First-principles data

Task: estimate the r²SCAN result for bismuth magnesium titanate [#1].
Answer: elastic modulus c24 -2.6 GPa, elastic modulus c25 16.4 GPa, elastic modulus c26 -8.2 GPa, elastic modulus c34 6.5 GPa, elastic modulus c35 17.2 GPa and elastic modulus c36 -4.0 GPa

Q: What does r²SCAN give for Ca2Zn4InGe3 [#115]?
A: The elastic modulus c11 is 108 GPa, the elastic modulus c12 is 46.9 GPa, the elastic modulus c13 is 35.4 GPa, the elastic modulus c33 is 142 GPa, the elastic modulus c44 is 27.2 GPa and the elastic modulus c66 is 30.6 GPa.

Task: estimate the r²SCAN result for BaLa(BO3)2 [#15].
Answer: elastic modulus c44 8.6 GPa, elastic modulus c55 22.0 GPa, elastic modulus c66 35.6 GPa, elastic modulus c15 -5.0 GPa, elastic modulus c25 -3.4 GPa and elastic modulus c35 7.6 GPa

Q: What does r²SCAN give for Sc2Rh3Zn [#164]?
A: The elastic modulus c11 is 253 GPa, the elastic modulus c12 is 119 GPa, the elastic modulus c13 is 111 GPa, the elastic modulus c33 is 261 GPa, the elastic modulus c44 is 63.9 GPa and the elastic modulus c14 is -2.9 GPa.

Task: estimate the r²SCAN result for Sr3SmRhO6 [R-3c].
Answer: elastic modulus c11 178 GPa, elastic modulus c12 75.3 GPa, elastic modulus c13 71.9 GPa, elastic modulus c33 265 GPa, elastic modulus c44 69.5 GPa and elastic modulus c14 10.6 GPa

Q: What does r²SCAN give for MgAlCrS4 [#74]?
A: The elastic modulus c11 is 149 GPa, the elastic modulus c12 is 40.1 GPa, the elastic modulus c13 is 70.9 GPa, the elastic modulus c22 is 151 GPa, the elastic modulus c23 is 73.4 GPa and the elastic modulus c33 is 120 GPa.

Task: estimate the r²SCAN result for HoNiGa2 [#63].
Answer: elastic modulus c44 62.2 GPa, elastic modulus c55 103 GPa and elastic modulus c66 47.4 GPa

Task: estimate the r²SCAN result for Sc6ON5 [#12].
Answer: elastic modulus c11 431 GPa, elastic modulus c12 102 GPa, elastic modulus c13 97.3 GPa, elastic modulus c22 433 GPa, elastic modulus c23 98.2 GPa and elastic modulus c33 436 GPa

Task: estimate the r²SCAN result for Gd4Hf3O12 [P-1].
Answer: elastic modulus c45 -0.6 GPa, elastic modulus c46 4.3 GPa and elastic modulus c56 7.7 GPa

Task: estimate the r²SCAN+rVV10 result for K6MnSe4 [#186].
Answer: elastic modulus c11 40.4 GPa, elastic modulus c12 17.4 GPa, elastic modulus c13 15.8 GPa, elastic modulus c33 27.4 GPa and elastic modulus c44 11.5 GPa

Task: estimate the r²SCAN result for SrFeSn3 [#107].
Answer: elastic modulus c11 73.9 GPa, elastic modulus c12 37.1 GPa, elastic modulus c13 37.2 GPa, elastic modulus c33 74.8 GPa, elastic modulus c44 16.3 GPa and elastic modulus c66 25.5 GPa

Q: What does r²SCAN give for HoRuB4 [#55]?
A: The elastic modulus c44 is 178 GPa, the elastic modulus c55 is 186 GPa and the elastic modulus c66 is 229 GPa.

Q: What does r²SCAN give for Ti4N3 [C2/m]?
A: The elastic modulus c44 is 161 GPa, the elastic modulus c55 is 140 GPa, the elastic modulus c66 is 126 GPa, the elastic modulus c15 is 5.5 GPa, the elastic modulus c25 is 10.0 GPa and the elastic modulus c35 is -14.4 GPa.

Q: What does r²SCAN give for V5NiRh6 [#71]?
A: The elastic modulus c44 is 138 GPa, the elastic modulus c55 is 172 GPa and the elastic modulus c66 is 139 GPa.

Q: What does r²SCAN give for SrIrGa2 [#194]?
A: The elastic modulus c11 is 164 GPa, the elastic modulus c12 is 99.2 GPa, the elastic modulus c13 is 29.1 GPa, the elastic modulus c33 is 105 GPa and the elastic modulus c44 is 29.4 GPa.

Task: estimate the r²SCAN+rVV10 result for AgCuSnTe3 [#11].
Answer: elastic modulus c44 8.5 GPa, elastic modulus c55 4.0 GPa, elastic modulus c66 27.2 GPa, elastic modulus c15 -3.6 GPa, elastic modulus c25 4.4 GPa and elastic modulus c35 -8.3 GPa